Computed values

## the reaction H2* → 2 H* on Ru(0001) precovered with 1.9 hfac per nm², 1.59 nm² cell, hfac: hexafluoroacetylacetonate
harmonic transition-state theory on rev-vdW-DF2 results
remark: this method missed its lab check on clean surfaces' barriers
log10(k$_f$/s⁻¹) at 200 °C: 13.0
log10(k$_f$/s⁻¹) at 300 °C: 13.1
log10(k$_f$/s⁻¹) at 400 °C: 13.1
log10 of the backward rate constant in site⁻¹ s⁻¹ at 300 °C and unit coverages: 5.7
log10 of the reactive sticking coefficient at 300 °C, neglecting site blocking by the layer: 0.0